Calculated properties

## SrSeO₄ (space group Cmcm, #63), (001)-oriented surface, 11.3 Å film
r2SCAN+D3(BJ)-ATM results
electron affinity: 2.9 eV

## Ge₃SSeTe (space group Cm, #8), (010)-oriented surface, 5.9 Å film
r2SCAN+rVV10 results
electron affinity: 4.2 eV

## YBiO₃ (space group R3̄, #148), (0001)-oriented surface, 9.8 Å film
r2SCAN results
electron affinity: 3.3 eV

## BaIrP (space group Cmce, #64), (001)-oriented surface, 7.7 Å film
r2SCAN results
electron affinity: 3.8 eV

## AlBNP (space group P3m1, #156), (112̄0)-oriented surface, 6.3 Å film
WC results
electron affinity: 3.5 eV

## W₂S₃Te, two-dimensional (2D) nanosheet
mBEEF results
remark: doubtful
electron affinity: 4.6 eV

## In₂Al₂PSb₃ (space group Cm, #8), (010)-oriented surface, 6.6 Å film
LDA results
electron affinity: 4.8 eV

## YHBrI (space group P3̄m1, #164), two-dimensional (2D) nanosheet, 1 layer
LDA results
remark: doubtful
electron affinity: 2.8 eV